Simulation summary

| formula | space group | system | functional | remark | result |
|---|---|---|---|---|---|
| C* on W(110) | - | 1.8 C/nm², most stable site | r2SCAN+rVV10 on rescaled rev-vdW-DF2 geometries | the same calculation in rev-vdW-DF2 missed its lab check on pure metals | adsorption energy E_ads of C referenced to CH₄(g) − 2 H₂(g) (negative when exothermic) 0.93 eV |
| cubic cadmium selenide | F4̄3m | three-layer (111) twin lamella, both interfaces combined | r2SCAN | - | normal displacement across the fault (positive for expansion) 0.003 Å; change in electron potential energy across the fault in the direction of the cation face 0.054 eV |
| clean (100)-oriented TiN surface | - | MoO2Br2 adsorbed on a full inhibitor layer of acetylacetone (enol) (bound by Hacac → C5H7O2* + ½ H2; 3.4 per nm²), 1.78 nm² surface unit cell, gas-phase pressure of 10 Pa | transition-state theory on r2SCAN+rVV10 | not checked against measurements; its electronic state is in doubt; the adsorbed precursor is ionized, so this holds only at about one per cell; with estimated vibrations | log10 of the equilibrium site occupancy (fraction of sites) by the intact molecule at 400 °C, neglecting reactions -5.3 |
| bare Ir(111) surface | - | etch step CCl4(g) → CCl (on 1 Ir) + Cl (on 1 Ir) + 2 Cl (each on 3 Ir) (CCl4 breaking its C-Cl bond), lateral cell area of 1.02 nm² | r2SCAN+rVV10 | a structure isn't fully relaxed | zero-point correction to the activation barrier from the adsorbed state -0.03 eV; ZPVE correction to the saddle-point energy relative to isolated reactants -0.03 eV |
| orthorhombic LuPdGa | Pnma | crystal structure from r2SCAN, cell edges b, a, c in order of increasing length | HSE06 | - | (ρ₀λ)_a, constant mean free path 11.1 ×10⁻¹⁶ Ω m²; b-axis ρ₀λ figure of merit in the constant-mean-free-path approximation 12.9 ×10⁻¹⁶ Ω m²; product of bulk resistivity and electron mean free path for current along c, with constant mean free path 22.1 ×10⁻¹⁶ Ω m²; ρλ product (constant mean free path, from the direction-averaged conductivity) 14.1 ×10⁻¹⁶ Ω m² |
| *Mo(HI)(NH)I₂ → *Mo(NH)I₂ + *HI on β-Mo₂N(001) (Mo/N-terminated) | - | - | harmonic transition-state theory on r2SCAN+rVV10//rev-vdW-DF2 | the same calculation in rev-vdW-DF2 missed its lab check on barriers; a bond is so stretched that an adsorbate may be little more than its pieces; the program warned about an electronic state; the path may not begin at the reactant's pose; only an estimate, as no saddle converged | log10 of the rate constant of the forward reaction in s⁻¹ at 200 °C 11.0; log10 of the rate constant of the forward reaction in s⁻¹ at 300 °C 11.3; log10 of the rate constant of the forward reaction in s⁻¹ at 400 °C 11.5 |
| *NHN → *NH + *N over Ru(101̄5) | - | - | harmonic transition-state theory on RPBE//rev-vdW-DF2 | - | log10 of the rate constant of the forward reaction in s⁻¹ at 200 °C 10.3; log10 of the rate constant of the forward reaction in s⁻¹ at 300 °C 10.8; log10 of the rate constant of the forward reaction in s⁻¹ at 400 °C 11.2; log10 of the backward rate constant in site⁻¹ s⁻¹ at 300 °C and unit coverages -1.5 |
| elementary step CNH₂* → NH₂* + C* on the Si-terminated (111) surface of C54-TiSi₂ | - | - | harmonic transition-state theory on optB88-vdW//rev-vdW-DF2 | the same calculation in rev-vdW-DF2 missed its lab check on barriers; the surface itself rearranges | log10 of the backward rate constant in site⁻¹ s⁻¹ at 300 °C and unit coverages -0.5 |
| a shorted capacitor of polar (Pca21) ZrO2 (111) between N-ended MoN(0001) electrodes | - | 6 cation planes thick, NiAs-type MoN strained to fit the film, abrupt single-domain model, polarization counted from cubic fluorite | r2SCAN+rVV10 | not checked against measurements; an electrode reconstructed; the film became distorted at an interface | out-of-plane electric field in the film (negative when opposite to the polarization) -2.1 MV/cm |
| a free-standing (001) film of 6 cation layers cut from polar orthorhombic (Pca21) HfO2 | - | polar axis c, with 2 × (OH⁻ added on the positive face and H⁺ added on the negative face) per 26 Å² cell, faces named by its polarization as cut | HSE06 on r2SCAN+rVV10 geometries | not checked against measurements | energy of the parent bulk crystal relative to the bulk monoclinic (P21/c) phase 72.4 meV per cation |
| Li–Zn pair (neutral atoms, isolated) | - | lowest electronic state found, head-on collision, vs. center-of-mass energy | scalar-relativistic MP2 | not checked against measurements | minimum approach distance at an energy of 1 eV 1.975 Å; minimum approach distance at an energy of 3 eV 1.604 Å; minimum approach distance at an energy of 10 eV 1.196 Å; minimum approach distance at an energy of 30 eV 0.890 Å; minimum approach distance at an energy of 100 eV 0.637 Å; minimum approach distance at an energy of 300 eV 0.4331 Å |
| a 5-atom Sn cluster on Mo(110) | - | lowest form found, unreacted with the surface | RPBE | the same calculation in r2SCAN+rVV10 missed its lab check | energy released per atom when isolated adatoms aggregate into the cluster (positive if exothermic) 0.06 eV; energy to remove one atom from the cluster as an isolated adatom -0.06 eV; average energy per atom needed to remove all atoms of the cluster from the surface to vacuum as free atoms 3.93 eV; energy cost of dividing into two surface-bound clusters with 3 and 2 atoms -0.10 eV |
| SiO₂ (amorphous, 4.1 surface OH per nm²) | - | F atom (in a molecule with no bond to the surface; bonded to Cl; accepting an H bond from O; one of 2 alike) of intact adsorbed ClF3, surface concentration Γ = 0.69 nm⁻² | r2SCAN ΔSCF on r2SCAN+rVV10 geometries | its lab check passed, but had no case like this; one small patch, and a learned potential made the glass; the surface is metastable, as it has a lower form | fluorine 1s ionisation energy referred to the adsorbate-free surface's vacuum level after calibration against a single measured line 690.96 eV |
| reduced-density amorphous InGaZnO₄ (ρ = 5.53 g cm⁻³) | - | Zn atom (bonded to 4 O at 1.91 to 2.09 Å), melt-quench model no. 3, without defects | LAK on r2SCAN geometries | such values missed their lab check; a learned potential made the glass; the sign means little, as η is near 1 | C_Q(⁶⁷Zn) 28.5 MHz |
| gas-phase dissociative ionization e⁻ + SnCp(OH) → SnCp⁺ + OH + 2 e⁻ | - | - | PBE0-D3(BJ)//ωB97X-D3(BJ) | not checked against measurements | 0 K thermochemical threshold energy 9.04 eV |
| hexagonal HfCuGa | P6₃/mmc | DFT-r2SCAN optimised crystal structure | r2SCAN+SOC + Boltzmann transport with a constant mean free path | not checked against measurements; the lattice has imaginary phonons at 295 K in one or more functionals | relative resistivity change in a transverse magnetic field (orbital effect, averaged over three axes, B times mean free path of 100 T nm) 2.0 %; relative resistivity change in a transverse magnetic field (orbital effect, averaged over three axes, B times mean free path of 1000 T nm) 42 %; orbital Δρ/ρ (B ∥ I, three-axis average, Bℓ = 100 T nm) 0.84 %; orbital Δρ/ρ (B ∥ I, three-axis average, Bℓ = 1000 T nm) 15 % |
| Y adatom on free-standing 1H-MoS₂ monolayer with a Mo monovacancy | - | - | HSE06+rVV10 on r2SCAN+rVV10 geometries | the same calculation in r2SCAN+rVV10 missed its lab check | depth of the deepest binding site below the free-atom energy (positive if bound) 11.78 eV; energy at the top of the pass-through barrier, relative to the atom far from the sheet -8.04 eV; relative energy of the deepest site (zero: adatom on pristine sheet) -9.19 eV; energy at the top of the pass-through path measured from the adatom state on the pristine monolayer -5.45 eV |
| alpha-aluminum oxide | R3̄c | Si-on-Al substitution (Si_{Al}), charge 0, spin 1/2, about C3 symmetry, nucleus: O with 1 Si at 1.73 Å and 3 Al at 1.88 to 2.10 Å, 1.73 Å from the atom with the most spin, mean of 3 alike | r2SCAN on HSE06 geometries | this charge is never the stable one; the sign means little, as η is near 1 | oxygen-17 quadrupole coupling constant (QCC) -2.97 MHz |
| adsorbed Cu monomer on fully F-capped Si(111) (one F per topmost Si) | - | - | PBEsol | the same calculation in r2SCAN+rVV10 missed its lab check on barriers; the adatom is metastable, as it's lower once it enters or rearranges the surface; an idealized termination | hopping barrier along the easiest diffusion direction 0.017 eV |
| gas-phase fragmentation reaction [InH₂(OH₂)]⁺ → [H₂O]⁺ + InH₂ | - | - | ωB97M-V//ωB97X-D3(BJ) | not checked against measurements | E_diss at 0 K 7.08 eV |
| CH₃F(a) → CH₃(a) + F(a) on NiAl(110)-Al/Ni | - | - | rev-vdW-DF2 | - | stretched C-F bond length in the TS geometry (bond breaking) 1.98 Å; absolute value of the transition-state imaginary frequency, frozen slab 371 cm-1; q_Bader(ads) at the TS -0.49 e; E_ZPE(TS) − E_ZPE(IS) -0.12 eV |
| gas-phase dissociative ionization e⁻ + AlCpH2 → AlH2 + Cp⁺ + 2 e⁻ | - | - | CCSD(T)//ωB97X-D3(BJ) | not checked against measurements | 0 K thermochemical threshold energy 11.81 eV |
| gaseous W(CO)5(PH3) | - | name: pentacarbonyl(phosphine)tungsten | ωB97X-D3(BJ) | - | max. bond angle C-W-P 180 ° |
| 4H-silicon carbide | - | F–F defect pair (F_{C}–Fᵢ), lowest-energy structure taken separately for each charge | HSE06 | not checked against measurements | relaxation volume of the defect with charge 0 11.8 Å^3; formation energy sensitivity to equibiaxial tensile strain in the (001) plane for the defect with charge 0, ∂E_form/∂ε -297 meV/%; dE_f/dε for uniaxial stress ∥ [100] (ε > 0 in tension, q = 0, min. over orientations) -124 meV/%; strain sensitivity of the defect formation energy under [100] uniaxial tensile stress, signed maximum over orientations (q = 0) -106 meV/% |
| reaction Ta(CH3)* + H* → Ta* + CH4* on N-terminated ε-TaN(10-11) | - | - | optB88-vdW//rev-vdW-DF2 | the same calculation in rev-vdW-DF2 missed its lab check; the saddle is only one stage's, and another may be higher; DFT didn't follow the whole path | activation energy relative to the separately adsorbed reactants 1.55 eV |
| cubic rhodium metal | Fm3̄m | uniaxial tension along [111] superimposed on a constant hydrostatic pressure of 8 GPa, other stress components relaxed, stress and strain relative to the hydrostatic state | r2SCAN | run without spin, though a magnetic state lies lower at the highest stress; past the first instability in r2SCAN | ΔV/V_0 at 25% tensile strain 16.6 %; ΔV/V_0 at 27.5% tensile strain 18.3 % |
| amorphous Ga-Zn oxide (Ga:Zn = 1:5) | - | O atom (bonded to 4 Zn at 1.88 to 2.34 Å), defect-free, quenched sample 2 | LAK on r2SCAN geometries | such values missed their lab check; a learned potential made the glass; the sign means little, as η is near 1 | oxygen-17 quadrupolar coupling C_Q -2.90 MHz |
| a-Si₃N₄ with 4.3 NH₂/nm² and 4.3 NH/nm² | - | reaction Ru(tmm)(CO)3 → Ru(tmm)(CO)2* + CO (Ru(tmm)(CO)3 = tricarbonyl(trimethylenemethane)ruthenium) at a full inhibitor layer of benzoic acid (bound by PhCOOH + NH2* → C7H5O2* + NH3; 4.3 per nm²), less one molecule per cell,, lateral cell area: 1.16 nm² | rev-vdW-DF2//r2SCAN+rVV10 | not checked against measurements; its edge-sharing tetrahedra may be unusually reactive; one patch of a glass that a learned potential made; the slab has a lower form | ΔE_rxn (separated reactants → adsorbed products) 1.86 eV; reaction energy to the fully separated products, referenced to the separated reactants 2.01 eV |
| *SiHCl₂ → *SiCl₂ + *H over Ni(111) | - | - | rev-vdW-DF2 | not checked against measurements | reaction energy with each species adsorbed separately -0.65 eV |
| reactant complex of the gas-phase reaction Si(OCH3)3(CH2CH2CH3) + cyclo[NHSiH2NHSiH2] → Si(OCH3)2(CH2CH2CH3)(cyclo[NSiH2NHSiH2]) + CH3OH | - | singlet; second reactant: a molecular model of a silazane ring of two Si; surface modeled: silicon nitride | ωB97X-D3(BJ) | - | silicon–oxygen distance for the bond that the reaction cleaves 1.64 Å; Si-O Mayer bond order (bond broken by the reaction) 1.17; hydrogen–nitrogen distance for the bond that the reaction cleaves 1.00 Å; H-N Mayer bond order (bond broken by the reaction) 0.94; Si–N distance (bond formed in the reaction) 3.41 Å; Si-N MBO (bond formed on reaction) 0.03 |
| 2H-WS₂ (space group P63/mmc) with Nb replacing 3.12% of the W atoms (5.7×10²⁰ cm⁻³) | - | layered crystal in bulk form, neutral dopant superlattice, r2SCAN+rVV10 cell parameters of the undoped host, SOC excluded | r2SCAN on r2SCAN+rVV10 geometries | not checked against measurements | depth of E_F below the valence-band edge for rigid undoped-host bands with the same hole count 0.357 eV; N(E_F) of the undoped host with rigid bands at the same hole concentration 2.6e+21 per eV per cm³ |
| rutile germania | P4₂/mnm | Sb-on-Ge substitution (Sb_{Ge}), charge +1, atom: Ge with 6 O at 1.85 to 1.91 Å, 2.9 Å from the defect | PBEsol ΔSCF on r2SCAN geometries | such values missed their lab check | Ge 2p core-level binding energy shift from the defect-free crystal 0.39 eV |